compound & space group & system & theory & result \\
\hline
SrHg$_3$Ti$_4$O$_{12}$ & Im$\bar{3}$ & - & HSE06 & calculated band gap 3.06 eV \\
Pt$_2$TiO$_6$ & Pbcn & - & r2SCAN+U, Reuss's bound at 300 K & Reuss bulk modulus at 300 K by r2SCAN+U 227.2 GPa \\
Fe$_7$GaAl$_4$ & P$\bar{3}$m1 & - & r²SCAN & volume 12.6 Å³/atom \\
InGeS & P-3m1 & - & r2SCAN+rVV10 & density 4.81 g/cm³; energy above competing phases 21 meV/atom; cohesive energy 3.72 eV/atom \\
Pd$_5$GeSb(100) surface & P4/mmm & - & r2SCAN+rVV10 & work function 4.54 eV \\
Tl2SrTiSe4 & P21212 & - & r2SCAN+rVV10 & bulk modulus 30 GPa \\
Rb$_2$GeH$_2$ & P$\bar{1}$ & wavelength: 555, thickness: 200 & r2SCAN, for the best-conducting or the mean polarisation & energy of the lowest plasmon for the best-conducting or the mean polarisation 1.55 eV; photon energy at which transitions between bands give an ε2 of 1 for the best-conducting or the mean polarisation 3.39 eV \\
PtGaSe3 & P-3m1 & (0001) surface & r2SCAN+rVV10 & surface energy 0.15 J/m2 \\